Calculated properties

## m-zirconia, Ru incorporated on the Zr sublattice, charge 0, spin 1, about C1 symmetry, nucleus: Ru with 6 O at 1.89 to 2.17 Å, part of the defect and with the most spin
DD-PBE0 on HSE06 geometries results
remark: transition-metal guests' couplings missed their lab check; the orbital term is left out, and may be large
isotropic HFCC of ¹⁰¹Ru: 73.5 MHz
axial HFC constant b for Ru-101 (A_parallel = a + 2b): -19.9 MHz

## wurtzite gallium nitride, interstitial Ru atom, charge +1, spin 1/2, about Cs symmetry, nucleus: Ru with 6 N at 2.21 to 2.50 Å and 6 Ga at 2.28 to 2.69 Å, part of the defect and with the most spin
HSE06 results
remark: transition-metal guests' couplings missed their lab check; this charge is never the stable one; the orbital term is left out, and may be large
isotropic HFCC of ¹⁰¹Ru: 40.6 MHz
axial HFC constant b for Ru-101 (A_parallel = a + 2b): -30.8 MHz

## cassiterite (tin dioxide), Ru incorporated on the Sn sublattice, charge +1, spin 3/2, about D2h symmetry, nucleus: Ru with 6 O at 1.95 to 1.98 Å, part of the defect and with the most spin
r2SCAN on HSE06 geometries results
remark: transition-metal guests' couplings missed their lab check; the orbital term is left out, and may be large
isotropic HFCC of ¹⁰¹Ru: 63.0 MHz
axial HFC constant b for Ru-101 (A_parallel = a + 2b): -1.16 MHz

## sapphire (alumina), interstitial Ru atom, charge +1, spin 1/2, about Ci symmetry, nucleus: Ru with 6 O at 2.08 to 2.23 Å and 2 Al at 2.23 to 2.24 Å, part of the defect and with the most spin
DD-PBE0 on HSE06 geometries results
remark: transition-metal guests' couplings missed their lab check; the orbital term is left out, and may be large
isotropic HFCC of ¹⁰¹Ru: 53.7 MHz
axial HFC constant b for Ru-101 (A_parallel = a + 2b): -33.8 MHz